DFT results

With r2SCAN meta-GGA, we obtain for a Zn atom (neighbours O at 1.89, 1.90 and 1.92 Å; nearest metal Zn at 2.89 Å; 2.37 Å from the defect) at interstitial H (charge 0; as H on metal; nearest metals Zn at 1.8 Å, Zn at 2.4 Å, Ga at 2.4 Å, In at 2.5 Å and In at 2.9 Å) in a-InGaZnO4 (remark: a learned potential made the glass; this form is never the stable one in HSE06) a s-orbital spin population in the atom's PAW sphere of -0.003 electrons, an atomic p spin population (PAW sphere) of -0.003 electrons and a d-projected spin population within the atomic PAW sphere of 0.007 electrons.